First-principles data

Task: estimate the r²SCAN result for the (103) surface of Mn4RuGa5 in P4/mmm.
Answer: surface energy 1.31 J/m²

Task: estimate the r²SCAN result for the (131) face of BaYCuSe<sub>3</sub> in Cmcm, no. 63.
Answer: surface energy 0.59 J/m²

Q: What does r²SCAN give for the (21-31) face of Ca<sub>3</sub>Al<sub>2</sub>O<sub>6</sub> in R-3, no. 148?
A: The surface energy is 1.22 J/m².

Q: What does r2SCAN+rVV10 give for the (100) face of NaIn<sub>5</sub>S<sub>8</sub> in F-43m, no. 216?
A: The surface energy is 0.48 J/m².